DFT results

amorphous InGaZnO$_4$, In atom (bonded to 5 O; 3.59 Å from the defect) at interstitial H (charge -1; as a hydroxyl; nearest metals Zn at 2.3 Å, Zn at 2.5 Å, Ga at 2.6 Å, Zn at 2.6 Å and Ga at 2.7 Å) by DFT (r2SCAN) (remark: not checked against measurements; a learned potential made the glass; metals trap two of the electrons, and in HSE06 such forms are almost never as stable as charge +1; without the cell's charged background, about 0.2 eV higher per unit of positive charge; with the core hole its sign may differ) => initial-state chemical shift of the In 1s binding energy from its mean in the defect-free film 0.07 eV, In 1s binding energy shift without final-state effects, relative to the same atom in the absence of the defect -0.19 eV